* cubic OsRuV2 (space group Fm-3m, no. 225), no spin: r2SCAN meta-GGA shear modulus 105 GPa, Young's modulus 281 GPa
* hexagonal MoH2 (space group P63mc, no. 186): r2SCAN meta-GGA shear modulus 108 GPa, Young's modulus 275 GPa
* GaAlN2 (space group P3m1): DFT (PBE) shear modulus 111 GPa, Young's modulus 278 GPa
* hexagonal GaNiLu (space group P-62m, no. 189): r2SCAN meta-GGA shear modulus 35 GPa, Young's modulus 95 GPa